Computed values

Hf4TiAl3 in Fmmm / optPBE-vdW / ΔH<sub>f</sub>: -0.26 eV atom⁻¹
Ti5Al2C2N in R-3m / DFT (PBEsol) / ΔH<sub>f</sub>: -1.02 eV atom⁻¹
Mo6AgSe8 in R-3 / DFT (r2SCAN) / ΔH<sub>f</sub>: -0.56 eV atom⁻¹
MnBAsO in No. 26 / DFT (r2SCAN) (remark: doubtful: it includes the strain energy of another functional's geometry) / ΔH<sub>f</sub>: -0.85 eV atom⁻¹
Pb<sub>5</sub>HgS<sub>4</sub>Se<sub>2</sub> in No. 187 / DFT (r2SCAN) / ΔH<sub>f</sub>: -0.46 eV atom⁻¹
Ni<sub>5</sub>Ge in No. 67, ferromagnetic order / DFT (PBEsol) / ΔH<sub>f</sub>: -0.20 eV atom⁻¹
AgInSe<sub>2</sub> in No. 166 / DFT (PBEsol) / ΔH<sub>f</sub>: -0.33 eV atom⁻¹ [lab value: AgInSe2 (I-42d): formation enthalpy = -241.8 kJ/mol, or -0.6265 eV/atom]
LiRu<sub>3</sub>C in No. 221 / AM05 (remark: doubtful: it includes the strain energy of another functional's geometry) / ΔH<sub>f</sub>: 0.33 eV atom⁻¹
CaPdMn in No. 74 / SevenNet-0 (machine-learned potential) (remark: not the ground state) / ΔH<sub>f</sub>: -0.22 eV atom⁻¹
ordered Sn<sub>0.5</sub>Ge<sub>0.5</sub>Se<sub>0.5</sub>Te<sub>0.5</sub> in No. 160 / hybrid DFT (HSE06) / ΔH<sub>f</sub>: -0.22 eV atom⁻¹
VSn3S3Se5 in Pm / rev-vdW-DF2 / ΔH<sub>f</sub>: -0.46 eV atom⁻¹
Ga<sub>2</sub>InPAs<sub>2</sub> in No. 156 / DFT (r2SCAN) / ΔH<sub>f</sub>: -0.42 eV atom⁻¹